Calculated properties

MACE-MPA-0 (machine-learned potential) gives YGa$_{3}$Al$_{4}$N$_{8}$ in Cm, monoclinic (remark: without LO-TO splitting) a highest zone-center phonon frequency of 757 cm-1.
PBE gives ordered Ba$_{0.5}$Sr$_{0.5}$HfO$_{3}$ in P4/mmm, tetragonal (pressure: 3 GPa) a volume of 14 Å³/atom.